PBEsol gives monoclinic TaNbSb₂O₁₀ (space group Pm) (+0.75% biaxial strain in the (100) plane) a m_e* of 0.52 m0.
PBEsol gives orthorhombic SnGeSi₂O₈ (space group Immm) (+2% uniaxial strain along [100]) a m_e* of 0.29 m0.
PBEsol+D3 gives orthorhombic CdHgMg₂Se₄ (space group Pmm2) a m_e* of 0.09 m0.
r²SCAN+rVV10 gives hexagonal GaBN₂ (space group P6̄2m) a m_e* of 0.40 m0.
mBJ predicts that orthorhombic CdHg₂S₃ (space group Imm2) has a m_e* of 0.15 m0.
r2SCAN gives monoclinic La₂Sc₂InN₅ (space group C2/m) a m_e* of 0.39 m0.
WC gives KSbF6 (space group P42/mcm) (at 5 GPa) a m_e* of 1.00 m0.
PBE gives cubic K₄SnS₄ (space group P4̄3m) (-0.75% biaxial strain in the (001) plane) a m_e* of 0.42 m0.
PBEsol predicts that W3MoSe4Te4 (space group Pmm2) has a m_e* of 0.56 m0.
AM05 gives tetragonal LiNaBr₂ (space group P4/mmm) a m_e* of 0.32 m0.
SCAN gives rhombohedral hexaboron monoxide (B₆O) (space group R3̄m) a m_e* of 0.33 m0.
LDA gives a sheet of Sn4SSeTe2 a m_e* of 0.18 m0.